First-principles data

Q: What does DFT-HSE06 give for an O vacancy with added F near the interface of Al2O3 on Ge(001) (0.4 Å into the amorphous Al2O3 from interface 1, the upper (001) face of Ge against Al2O3) (remark: one site in one model; includes a wider rearrangement of the stack; not checked against measurements)?
A: The Eb,F (positive if bound) w.r.t. interstitial F 5.1 Å into amorphous Al2O3 at EF = EV(Ge) is 1.42 eV and the EB for F relative to F_i 5.1 Å into a-Al2O3 (EF at Ge midgap, EB > 0 bound) is 0.76 eV.

Q: What does LAK on r2SCAN geometries give for an In atom (neighbours O at 2.13, 2.18, 2.18, 2.18, 2.19 and 2.29 Å; nearest metal In at 3.09 Å; 4.64 Å from the defect) at an O vacancy with one H 2.5 Å away (charge 0; as H on metal; the missing O was bonded to 3 In and 1 Zn; the metals nearest to the vacant site are In at 2.0 Å, In at 2.4 Å, In at 2.5 Å, In at 2.5 Å and Zn at 3.7 Å) in amorphous In-Zn-O with In:Zn = 5:1 (remark: not checked against measurements; a learned potential made the glass; it may ionize in a larger cell; the isotropic part lacks core polarization; this form is never the stable one in HSE06)?
A: The A_iso(¹¹⁵In) is 55.3 MHz, the A_min(¹¹⁵In) (hyperfine principal value of smallest magnitude) is 53.8 MHz, the principal value of A(¹¹⁵In) with the second-largest magnitude is 54.5 MHz and the ¹¹⁵In HFCC (largest-magnitude principal component) is 57.5 MHz.

Task: estimate the RPBE//rev-vdW-DF2 result for the reaction Si2H6* → SiH3SiH2* + H* on Co/Si-terminated CoSi(100) precovered with 8.5 Cl per nm² (1.17 nm² cell) (remark: the layer rearranges into a higher form than its reference, and a lower one may exist; it binds differently on the clean surface).
Answer: transition-state energy relative to that on the clean surface, both referenced to the gas phase 3.47 eV

Task: estimate the binary-encounter-Bethe (BEB) theory on G0W0 levels//ωB97X-D3(BJ) result for gaseous InCl(NEtMe) (name: chloro(ethylmethylamido)indium) (remark: this method missed its lab check).
Answer: maximum total EI cross section 19.7 Å²

Task: estimate the HSE06-D3(BJ) on r2SCAN+rVV10 geometries result for a ZrSSe (Se-Zr-S from the bottom) on PtSe2 bilayer in AbC AbC stacking (stacking listed bottom to top, anions in uppercase, layers strained to a common in-plane lattice constant) (remark: not checked against measurements).
Answer: out-of-plane potential difference (top minus bottom, in vacuum) 62.8 mV

Task: estimate the DFT-r2SCAN result for calcium- and zirconium-codoped wurtzite GaN, with 16.7% and 16.7% of cation sites occupied, respectively ((0001) film, -2% biaxial strain, one Ga32Ca8Zr8N48 SQS, single-domain) (remark: not checked against measurements).
Answer: C11 250 GPa, C12 130 GPa, C13 115 GPa, C33 255 GPa and C44 54 GPa

Task: estimate the DFT-r2SCAN result for a Ge dopant on a Ta site in Ta2N in P-31m (remark: not checked against measurements).
Answer: defect formation energy of dissolved Ge, chemical potentials fixed by bulk Ge and bulk Ta 3.50 eV

Q: What does DFT-r2SCAN give for an In atom (bonded to 5 O and 1 H; to 6 O without the defect; 2.12 Å from the defect) at an O vacancy holding one H (charge +1; as H on metal; the missing O was bonded to 2 In and 2 Zn; nearest metals Zn at 1.9 Å, Zn at 1.9 Å, In at 2.1 Å, In at 2.5 Å and Zn at 3.7 Å) in amorphous In-Ga-Zn oxide (In:Ga:Zn = 3:1:1) (remark: such values missed their lab check, which had only other elements; a learned potential made the glass)?
A: The nuclear quadrupole interaction constant C_Q(¹¹⁵In) is -203 MHz and the EFG asymmetry parameter η is 0.51.

Task: estimate the DFT-r2SCAN result for an O atom (bonded to 2 In and 2 Zn; 3.64 Å from the defect) at an O vacancy (charge +2; the missing O was bonded to 2 In and 2 Zn; nearest metals In at 2.2 Å, Zn at 2.2 Å, In at 2.3 Å, Zn at 2.8 Å and Zn at 3.4 Å) in amorphous In-Zn-O with In:Zn = 1:2 (remark: not checked against measurements; a learned potential made the glass; without the cell's charged background, about 0.2 eV higher per unit of positive charge; with the core hole its sign may differ).
Answer: O 1s BE shift (initial state only) vs. mean O BE of the defect-free film 0.17 eV and initial-state O 1s core-level binding energy shift relative to the same atom in the defect-free structure 0.17 eV

Task: estimate the PBEsol on HSE06 geometries result for the complex formed by a Be dopant on a B site and a Be dopant on a B site in BN in F-43m (charge -1, spin 1/2, about C2v symmetry, nucleus: Be with 4 N at 1.63 to 1.69 Å, part of the defect, 1.69 Å from the atom with the most spin, mean of 2 alike).
Answer: ⁹Be isotropic hyperfine interaction constant a 1.46 MHz, axial hyperfine constant (A∥ − a_iso)/2 of the ⁹Be nucleus -1.04 MHz, ⁹Be quadrupole coupling constant 0.60 MHz and net unpaired spin inside the atomic Voronoi polyhedron 0.023 electrons

Q: What does LC-ωPBE-D3(BJ)/SMD//B3LYP-D4 give for the aqueous oxidation of the Si-Ge bond of SiH2(GeH3)-GeH3 (a cluster model of SiGe) by HO2⁻ (6 further explicit waters, etchant at 1 mol/L, multistep oxidation) (remark: this method missed its lab check)?
A: The free energy of the pre-reaction complex with respect to the isolated reactants at 25 °C is 21.5 kJ/mol, the ΔG‡(TS1) vs. separated reactants (Si–O formation, 25 °C) is 49.3 kJ/mol, the ΔG of the adduct intermediate with respect to the separate reactants at 25 °C is 37.9 kJ/mol, the Gibbs free energy of TS2 (Ge–O bond formation, Si–Ge and O–O bond cleavage, H transfer) relative to the separated reactants at 25 °C is 87.3 kJ/mol and the ΔG of the product complex vs. separated reactants (25 °C) is -403.1 kJ/mol.

Q: What does DFT-r2SCAN give for vacancy-assisted Sc migration in MoP in P-6m2 (on the Mo sublattice, in a pair with one Mo vacancy) (remark: this method missed its lab check; a structure wasn't relaxed in its final electronic state)?
A: The Ea for diffusion at constant cv is 3.87 eV.

Task: estimate the DFT-r2SCAN result for layered hexagonal AlN alloyed with Sr and Ge (12.5% and 12.5% of the cation sublattice, respectively), flat layers imposed (fully relaxed, single Al36Sr6Ge6N48 SQS) (remark: not checked against measurements).
Answer: relative energy with respect to the wurtzite phase 350.5 meV per formula unit

Task: estimate the PW6B95-D3(BJ)//ωB97X-D3(BJ) result for the reaction RuOF4 + (CH3)2NNH2 → RuO(CH3N(CH3)NH)F3 + HF in the gas phase (remark: the same calculation in ωB97M-V missed its lab check on transition metals' reaction enthalpies; spin-contaminated).
Answer: ΔH_rxn at 298 K -160.9 kJ/mol

Q: What does ωB97M-V/C-PCM//B3LYP-D4 give for H3O⁺-assisted acid hydrolysis of the Ge-Ge σ bond in Ge(OH)3-GeH3 in water (cluster model of germanium) (associative attack at 1 molar etchant, with 3 more water molecules included explicitly) (remark: this method missed its lab check; in ωB97M-V/SMD it lies below a neighboring minimum, so is no barrier from that side; probably too high, as the hydronium must stay beside the bond)?
A: The ΔG‡ of TS3 (step with 2 H transfers) with respect to the separated reactants at 25 °C is 202.4 kJ/mol.

Task: estimate the RPBE//rev-vdW-DF2 result for the elementary step Si3H8* ⟶ SiH3SiH2* + SiH3* on CoSi2(111) (Si termination) precovered with 3.6 CO/nm² (A = 1.12 nm²) (remark: not checked against measurements; an adsorbed state may be short-lived).
Answer: reaction energy with each species adsorbed separately -0.49 eV

Q: What does r2SCAN+rVV10 give for the band of the antisymmetric deformation of CH3 bonded to C (5 modes per cell) at the reacting site after the step Ru(dmbd)(CO)3 → Ru(dmbd)(CO)2* + CO* (dmbd = 2,3-dimethylbutadiene) on clean Al(111) surface (simulation cell of 1.1 nm²) (remark: such values missed their lab check in r2SCAN+rVV10; the product may have lower forms)?
A: The harmonic freq. (intensity-weighted avg.) is 1463 cm⁻¹ and the harmonic wavenumber ν̃ of the deuterated analogue (D instead of H) is 1081 cm⁻¹.

Task: estimate the DD-PBE0 on HSE06 geometries result for the complex formed by a substitutional Au atom and interstitial Li in diamond cubic Si in Fd-3m (charge +1, spin 3/2, about C3v symmetry, nucleus: Au with 4 Si at 2.42 to 2.47 Å and 1 Li at 2.47 Å, part of the defect and with the most spin) (remark: the ground state is unsure).
Answer: net unpaired spin inside the atomic Voronoi polyhedron 0.418 electrons

Q: What does r2SCAN+rVV10 give for the etch step F2(g) → F (on a further Ge) + F (on a further Si), with the surface's Si-Ge and Ge-F parted, and Ge-F formed (the first reaction of F2 near the Si-Si back bond of (*Si)SiF3; once the site has reacted with 2 F2) on Si0.5Ge0.5(100)-(2×1), with one F on each dimer atom (near the site: one Si atom starts bonded to Si at 2.34, Si at 2.36, Si at 2.38, Ge at 2.40 Å, 1.22 nm² cell) (remark: one random arrangement of the alloy; the saddle may be that of another motion)?
A: The F-F interatomic distance at the saddle point, a bond the reaction breaks is 1.41 angstrom and the lower bound for the TS imaginary mode (magnitude) is 68 cm⁻¹.

Task: estimate the harmonic transition-state theory on optB88-vdW//rev-vdW-DF2 result for the reaction MoCl5* → MoCl4* + Cl* on Mo(321) precovered with 16.2 B per nm² (1.11 nm² cell) (remark: the same calculation in rev-vdW-DF2 missed its lab check on clean surfaces' barriers; it may split as it lands; the search may have missed a lower arrangement of the layer; may be too fast, as any rise to the separated fragments isn't counted).
Answer: log10 of the rate constant of the forward reaction in s⁻¹ at 200 °C 10.8, log10 of the rate constant of the forward reaction in s⁻¹ at 300 °C 11.1 and log10 of the rate constant of the forward reaction in s⁻¹ at 400 °C 11.4

Task: estimate the DFT-r2SCAN result for Ni on Dy's site in Dy2O3 in Ia-3 (on the 8a site with 6 O neighbours at a mean 2.28 Å).
Answer: dNN(Ni–O) at q = -3 1.86 angstrom and off-center distance of the Ni dopant, charge state -3 1.40 angstrom

Task: estimate the HSE06 ΔSCF on r2SCAN+rVV10 geometries result for an F atom (bonded to Zr of the surface) of reacted SiMe3F (split into C3H9Si (on O) and F (on Zr)) on bare monoclinic ZrO2(-111) (coverage 0.75 per nm²) (remark: not checked against measurements; other products may be lower).
Answer: core-level F 1s binding-energy shift (relative to F bonded to Si in gaseous SiMe3F) -2.86 eV

Task: estimate the PBE0-D3(BJ)/SMD//B3LYP-D4 result for Ti–N bond cleavage in TiF3-NHTi(OH)3 (a cluster model of an oxidized titanium nitride surface) by HF2⁻ in aqueous solution (with 3 extra explicit water molecules and 1 M etchant, route where the new group first attaches to the metal) (remark: this method missed its lab check; the metal has fewer neighbors than in many solids, so may react far more easily than its film; the metal may hold too few waters; ωB97M-V's barriers on metals are below measured ones; forms with a further bridge, which can be much lower, were left out).
Answer: Gibbs energy of activation at 25 °C taken as the largest increase from the reactants or any preceding minimum 45.8 kJ/mol and log₁₀(k_TST/s⁻¹) per bond (25 °C, [etchant] = 1 M) 4.8

Q: What does optB86b-vdW on r2SCAN geometries give for Ca in solid solution in HfN in Fm-3m (Δμi ≤ 0 and vacancy E_f ≥ 0 as the only bounds on the rich limits, no limits from other compounds) (remark: the same calculation in r2SCAN missed its lab check)?
A: The equilibrium Ea for Hf-vacancy-assisted diffusion from the ground-state site, Hf-rich is 6.42 eV and the equilibrium activation energy for diffusion by the Hf vacancy mechanism, relative to its most stable site (N-rich limit) is 4.76 eV.